Ru thermal ALD on Ru(0001) with Ru(TMM)(CO)3 as precursor and HI then H2 as co-reactants, doses: 10 Pa for 2 s then 100 Pa for 10 s then 100 Pa for 10 s, with 5 s purges, tmm: trimethylenemethane
functional: a mean-field microkinetic model on r2SCAN+rVV10//rev-vdW-DF2 (worse than guessing on published processes)
remark: this model missed its lab check; the model has no sink for the precursor's carbon, so any that stays limits growth; no growth of Ru; that may be false, as this functional puts deposition too far uphill; a gap in growth may be false, as a full layer can jam in the model
net Ru deposition per ALD cycle at 200 °C: 0.025 atoms/nm²